Computed values

Calculations on an ultrathin sheet of trigonal TaFeTe2 in P3m1 (1-layer slab) with TASK yield an electronic density of states near the Fermi level (within about 0.2 eV) of 0.272 states/eV per atom, a DOS spin polarization near EF of -99.72 % and a maximum site-projected spin moment of 2.033 μB. Calculations on tetragonal YPtZnAl2(100) in I4mm (8.2 Å thick layer) with r2SCAN yield an electronic density of states near the Fermi level (within about 0.2 eV) of 0.554 states/eV per atom. Calculations on tetragonal Ti6C2O(001) in P4_2/mnm (9.2 Å thick layer) with HSEsol (remark: doubtful: the k-mesh, or the interpolation on it, may be too coarse) yield an electronic density of states near the Fermi level (within about 0.2 eV) of 0.461 states/eV per atom. With r2SCAN, we obtain for cubic Sr2Rh(311) in Fm-3m (10.9 Å thick layer) (remark: doubtful: the cells may differ in a second way, such as a distortion that only some of them made, so their differences needn't come from the stated change) an electronic density of states near the Fermi level (within about 0.2 eV) of 0.631 states/eV per atom. Calculations on a (110) film of Mg2YAg (about 7 Å thick, with In for the outermost Mg) with PBEsol yield an electronic density of states near the Fermi level (within about 0.2 eV) of 0.614 states/eV per atom. Calculations on orthorhombic Mg4In3(001) in Immm (11.1 Å thick layer) with r2SCAN (remark: doubtful) yield an electronic density of states near the Fermi level (within about 0.2 eV) of 0.459 states/eV per atom. With r²SCAN+SOC, we obtain for the (100) surface of Sr3Mg2Zn7 in C2/m (9.3 Å film) an electronic density of states near the Fermi level (within about 0.2 eV) of 0.545 states/eV per atom. With r2SCAN, we obtain for tetragonal Y5Bi4Te in I4/m an electronic density of states near the Fermi level (within about 0.2 eV) of 0.215 states/eV per atom. Calculations on FeB-type zirconium monosilicide(110) (9.9 Å thick layer) with SG4 yield an electronic density of states near the Fermi level (within about 0.2 eV) of 0.453 states/eV per atom. Calculations on orthorhombic MgZrCo(001) in Cmcm (11.9 Å thick layer) with vdW-DF-cx yield an electronic density of states near the Fermi level (within about 0.2 eV) of 0.863 states/eV per atom. With r²SCAN+rVV10, we obtain for cubic CoCuAl2(110) in Fm-3m (6.1 Å thick layer) an electronic density of states near the Fermi level (within about 0.2 eV) of 0.564 states/eV per atom. Calculations on orthorhombic Y2GeSb(001) in Cmcm (6.1 Å thick layer) with SG4 yield an electronic density of states near the Fermi level (within about 0.2 eV) of 0.642 states/eV per atom. Calculations on tetragonal ScAlGe in P4/nmm with LDA yield an electronic density of states near the Fermi level (within about 0.2 eV) of 0.546 states/eV per atom. Calculations on the (010) surface of Mg3Ag3Zn2 in Immm (11.2 Å film) with r2SCAN (remark: doubtful) yield an electronic density of states near the Fermi level (within about 0.2 eV) of 0.252 states/eV per atom. Calculations on RuZn3 in I4/mmm with LDA yield an electronic density of states near the Fermi level (within about 0.2 eV) of 0.474 states/eV per atom. Calculations on the (001) surface of In2Sn in C2/m (19.5 Å film) with BEEF-vdW yield an electronic density of states near the Fermi level (within about 0.2 eV) of 0.478 states/eV per atom. With r²SCAN+SOC, we obtain for tetragonal Zr2TaGe2(101) in P4/mbm (9.9 Å thick layer) an electronic density of states near the Fermi level (within about 0.2 eV) of 0.597 states/eV per atom. With PBEsol, we obtain for monoclinic Pd3InSn(100) in C2/m (9.7 Å thick layer) (remark: doubtful) an electronic density of states near the Fermi level (within about 0.2 eV) of 0.436 states/eV per atom. With MGGAC, we obtain for tetragonal PdCrO4(110) in I4_1md (8.9 Å thick layer) an electronic density of states near the Fermi level (within about 0.2 eV) of 0.207 states/eV per atom, a DOS spin polarization near EF of 99.75 % and a maximum site-projected spin moment of 2.194 μB. Calculations on monoclinic TaNb4Se2S2 in C2/m with PBEsol yield an electronic density of states near the Fermi level (within about 0.2 eV) of 0.498 states/eV per atom, a Voigt–Reuss–Hill shear modulus of 66.90 GPa, an E_VRH of 172.6 GPa, a ν_VRH of 0.290, a vL (polycrystal) of 5.264 km s⁻¹ and a vt (polycrystal) of 2.862 km s⁻¹. With PBEsol, we obtain for the (100) surface of CaRuGa2 in Pnma (3.7 Å film) an electronic density of states near the Fermi level (within about 0.2 eV) of 0.939 states/eV per atom. With HSE06, we obtain for the (110) surface of Y3Rh2In in P4/mmm (7.2 Å film) (remark: doubtful) an electronic density of states near the Fermi level (within about 0.2 eV) of 0.457 states/eV per atom. Calculations on LaAu2ZnGa in I-4m2 with HSE06 yield an electronic density of states near the Fermi level (within about 0.2 eV) of 0.533 states/eV per atom. Calculations on the (110) surface of Hf5Zn in P4/mmm (8.9 Å film) with r²SCAN-L yield an electronic density of states near the Fermi level (within about 0.2 eV) of 1.316 states/eV per atom. With rev-vdW-DF2, we obtain for the (100) surface of Y4AsTe3 in I4/mmm (6.0 Å film) (remark: doubtful) an electronic density of states near the Fermi level (within about 0.2 eV) of 0.507 states/eV per atom. With HSE06, we obtain for rhombohedral MgScS2(10-10) in R-3m (10.4 Å thick layer) an electronic density of states near the Fermi level (within about 0.2 eV) of 0.196 states/eV per atom. With r²SCAN+SOC, we obtain for rhombohedral LaY2ScIn4(10-10) in R-3m (7.6 Å thick layer) an electronic density of states near the Fermi level (within about 0.2 eV) of 0.635 states/eV per atom. With PBEsol, we obtain for the (11-20) surface of VGe2 in P6222 (8.7 Å film) (remark: doubtful) an electronic density of states near the Fermi level (within about 0.2 eV) of 0.501 states/eV per atom. Calculations on tetragonal YFePdSi2(100) in I-4m2 (9.9 Å thick layer) with HISS yield an electronic density of states near the Fermi level (within about 0.2 eV) of 0.243 states/eV per atom, a DOS spin polarization near EF of 43.96 % and a maximum site-projected spin moment of 3.016 μB. With PBEsol, we obtain for tetragonal ScPd2In7(100) in I4/mmm (9.0 Å thick layer) (remark: doubtful) an electronic density of states near the Fermi level (within about 0.2 eV) of 0.611 states/eV per atom. With HSE06, we obtain for tetragonal Ca3ZrPd4(110) in P4/mmm (12.0 Å thick layer) (remark: doubtful) an electronic density of states near the Fermi level (within about 0.2 eV) of 0.439 states/eV per atom. Calculations on the (100) surface of LaOsGe3 in I4mm (17.7 Å film) with WC yield an electronic density of states near the Fermi level (within about 0.2 eV) of 0.414 states/eV per atom.